Relaxed structures from a DFT study of a Si dangling bond (backed by three Si, a centre of the Pb family) near the interface of SiO2 on Si(001)

They can include metastable forms and reference structures, such as a clean host or a free molecule. Learned potentials proposed many of the starting structures, and made any amorphous part.

A reaction's end (H7O86Si166, net moment 1 μB), relaxed in HSE06:
259
Lattice="12.1738 0 0 0 12.1738 0 -0.3008 0.1299 29.8115" pbc="T T T"
O 0.97 8.328 0.033
O 5.988 6.077 0.131
Si 9.374 11.26 0.134
O 3.825 1.377 0.25
Si 2.464 8.954 0.42
O 10.438 10.112 0.51
Si 2.274 0.921 0.569
Si 4.498 5.556 0.647
Si 5.303 1.917 0.72
Si 7.474 6.621 0.694
Si 11.728 7.68 0.651
Si 7.134 10.569 0.656
Si 11.916 3.91 0.766
Si 9.57 3.294 0.925
O 9.877 0.325 1.024
Si 2.334 10.981 1.705
Si 3.528 7.342 1.832
Si 6.126 0.079 1.948
Si 10.919 9.436 1.943
Si 1.127 2.435 1.972
Si 12.11 5.874 2.004
Si 7.217 8.592 1.953
Si 4.832 3.739 2.08
Si 8.426 4.974 2.061
Si 9.668 1.402 2.239
Si 5.333 8.011 3.25
Si 0.528 10.416 3.183
Si 4.186 11.56 3.162
Si 2.932 3.144 3.328
Si 1.777 6.644 3.27
Si 9.052 9.095 3.348
Si 6.652 4.285 3.424
Si 10.26 5.56 3.406
Si 7.815 0.69 3.454
Si 11.593 1.782 3.464
Si 3.557 1.222 4.571
Si 6.001 6.182 4.647
Si 1.14 8.55 4.554
Si 4.765 9.805 4.639
Si 10.888 3.68 4.702
Si 2.376 4.92 4.731
Si 8.455 10.963 4.683
Si -0.038 12.11 4.736
Si 7.214 2.485 4.802
Si 9.664 7.348 4.776
Si 1.792 0.611 6.024
Si 5.341 1.835 6.028
Si 4.214 5.53 6.042
Si 11.537 7.975 6.027
Si 2.943 9.158 5.979
Si 6.607 10.37 6.019
Si 9.077 3.075 6.086
Si 0.532 4.309 6.052
Si 7.808 6.74 6.062
Si 10.273 11.559 6.057
Si 9.682 1.232 7.405
Si 1.152 2.457 7.37
Si 4.783 3.678 7.383
Si 8.434 4.907 7.41
Si -0.061 6.139 7.393
Si 3.582 7.355 7.376
Si 7.217 8.563 7.412
Si 10.894 9.759 7.423
Si 2.371 10.968 7.383
Si 5.998 12.197 7.383
Si 7.834 0.642 8.736
Si 11.508 1.86 8.748
Si 2.963 3.079 8.739
Si 10.275 5.528 8.738
Si 1.77 6.729 8.741
Si 4.185 11.574 8.748
Si 6.607 4.273 8.754
Si 5.4 7.94 8.763
Si 9.056 9.147 8.769
Si 0.545 10.396 8.758
Si -0.055 0.054 10.118
Si 3.573 1.247 10.088
Si 7.239 2.463 10.111
Si 10.896 3.703 10.093
Si 2.378 4.903 10.104
Si 5.997 6.096 10.122
Si 9.65 7.308 10.127
Si 1.145 8.55 10.085
Si 4.796 9.764 10.111
Si 8.45 10.999 10.096
Si 5.398 1.85 11.442
Si 11.501 7.919 11.438
Si 2.964 9.142 11.443
Si 6.622 10.394 11.448
Si 10.276 11.626 11.447
Si 1.766 0.662 11.484
Si 9.066 3.112 11.457
Si 0.56 4.297 11.452
Si 4.18 5.497 11.504
Si 7.827 6.68 11.494
Si 10.869 9.757 12.739
Si 9.687 1.302 12.8
Si 1.18 2.507 12.85
Si 4.816 3.65 12.838
Si -0.027 6.11 12.815
Si 3.539 7.341 12.842
Si 7.198 8.548 12.771
Si 2.365 10.964 12.78
Si 6.005 12.217 12.809
Si 8.456 4.876 12.911
Si 7.841 0.72 14.127
Si 5.385 7.963 14.146
Si 9.031 9.165 14.072
Si 0.523 10.315 14.081
Si 4.18 11.554 14.149
Si 11.507 1.907 14.176
Si 3.025 3.053 14.237
Si 10.363 5.511 14.196
Si 6.596 4.225 14.267
Si 1.749 6.705 14.254
Si 9.721 7.405 15.447
Si 8.44 11.039 15.365
Si -0.103 12.155 15.374
Si 3.533 1.146 15.545
Si 5.989 6.164 15.491
Si 10.963 3.698 15.624
Si 2.523 4.915 15.617
Si 1.075 8.553 15.574
Si 4.787 9.755 15.552
Si 7.194 2.368 15.687
Si 7.957 6.542 16.665
Si 6.588 10.71 16.716
Si 10.304 11.432 16.694
Si 1.753 0.157 16.755
Si 8.928 3.499 16.849
Si 2.837 9.411 16.842
Si 0.704 4.334 16.939
Si 11.264 8.463 16.883
Si 5.268 1.728 16.985
O 8.319 5.001 17.04
Si 4.283 5.738 17.029
H 4.79 3.134 17.128
O 10.772 9.966 17.247
O 2.34 10.898 17.27
O 0.389 5.788 17.599
H 10.028 0.153 17.847
H 4.753 4.673 17.945
O 7.842 7.4 18.043
O 1.23 0.818 18.144
O 7.122 9.975 18.079
O 1.072 3.388 18.218
O 3.074 8.589 18.251
O 9.223 3.077 18.405
O 11.316 7.833 18.388
Si 4.137 7.432 18.674
Si 11.681 6.335 18.835
Si 7.104 8.563 18.864
O 10.357 5.436 18.96
O 5.554 8.147 19.018
Si 1.556 2.098 19.056
Si 4.579 1.342 19.235
O 3.149 2.145 19.334
Si 9.64 4.13 19.574
O 4.356 11.998 19.8
O 3.714 6.773 20.124
O 5.609 2.113 20.219
O 0.362 6.323 20.183
O 7.886 8.759 20.257
O 0.726 1.958 20.434
O 8.367 4.637 20.4
O 10.706 3.395 20.5
H 2.145 11.018 20.58
O 6.06 5.745 20.798
O 10.56 0.853 21.15
O 7.982 1.459 21.11
H 2.379 7.937 21.065
O 8.69 11.134 21.136
Si 3.477 11.389 21.05
Si 11.492 2.183 21.184
Si 4.687 6.37 21.38
Si 6.539 2.031 21.535
Si 7.258 4.933 21.512
Si 8.122 9.684 21.562
Si 9.086 0.422 21.67
Si 0.5 6.962 21.655
O 1.681 8.054 21.715
O 4.2 10.099 21.702
O 6.717 3.53 22.11
O 11.294 7.684 22.055
O 3.364 0.358 22.194
O 5.032 7.693 22.227
O 3.976 5.236 22.28
O 6.707 9.798 22.313
O 0.748 5.711 22.647
O 9.187 9.067 22.583
Si 5.222 9.251 22.605
O 5.856 1.101 22.678
O 11.75 2.642 22.711
O 7.782 5.834 22.751
Si 4.322 1.149 23.218
O 3.872 2.692 23.172
O 9.956 4.565 23.205
Si 10.383 8.242 23.249
O 9.02 0.507 23.286
Si 3.854 4.246 23.555
Si 10.987 3.503 23.847
Si 8.945 5.643 23.858
O 9.731 7.027 24.103
Si 1.054 5.318 24.172
O 4.988 9.425 24.205
O 2.44 4.525 24.263
O 11.289 9.131 24.258
O 11.286 0.237 24.494
Si 9.835 0.928 24.606
O 5.023 4.539 24.641
O 4.217 0.463 24.688
O 10.084 2.516 24.747
O -0.099 4.315 24.721
O 1.119 6.661 25.047
O 1.678 11.999 24.981
O 4.793 7.062 25.167
O 8.377 5.11 25.265
Si 5.428 8.513 25.474
O 7.051 8.502 25.637
Si 0.208 12.155 25.636
Si 3.069 12.28 25.771
O 9.053 0.453 25.912
Si 4.932 5.611 25.85
Si 11.177 9.369 25.864
O 9.585 9.413 26.122
O -0.253 10.745 26.322
Si 1.117 7.368 26.494
O 2.259 8.514 26.518
O 0.308 1.306 26.604
Si 8.07 9.267 26.645
O 2.901 1.391 26.748
Si 7.744 5.07 26.743
O 6.267 5.714 26.738
O 11.868 8.132 26.666
O 3.291 11.005 26.732
O 3.671 5.214 26.757
O 7.463 10.756 26.841
O 4.807 8.992 26.893
O 7.47 3.552 27.204
Si 8.283 12.1 27.206
Si 3.309 9.484 27.266
Si 1.555 1.922 27.483
O 1.748 3.541 27.643
O 1.396 6.198 27.598
O 7.283 1.041 27.786
Si 2.485 4.995 27.819
O 8.715 5.887 27.756
O 8.167 8.475 28.047
Si 7.294 2.522 28.427
O 9.329 11.731 28.38
Si 8.737 7.15 28.802
O 1.283 1.209 28.913
O 3.004 9.395 28.854
H -0.164 4.275 29.167
H 6.045 10.484 29.227
O 5.902 2.604 29.265
O 3.182 5.163 29.273
O 10.263 7.418 29.344
O 8.561 2.82 29.376
